| formula | space group | method | result |
|---|---|---|---|
| Cs2Na2ZnAs2 | R-3m | r2SCAN+rVV10 | average Bader charge of Cs 0.67 e; average Bader charge of Na 0.81 e; average Bader charge of Zn 0.00 e; average Bader charge of As -1.48 e |
| FePd9Ag2 | P4/mmm | DFT (r2SCAN) | average Bader charge of Fe 0.88 e; average Bader charge of Pd -0.13 e; average Bader charge of Ag 0.15 e |
| ThNi4Cd | F-43m, No. 216 | DFT (r2SCAN) | average Bader charge of Th 1.58 e; average Bader charge of Ni -0.41 e; average Bader charge of Cd 0.07 e |
| Ba2RhAuGa | P4/nmm, No. 129 | DFT (r2SCAN) | average Bader charge of Ba 1.20 e; average Bader charge of Rh -0.81 e; average Bader charge of Au -1.34 e; average Bader charge of Ga -0.24 e |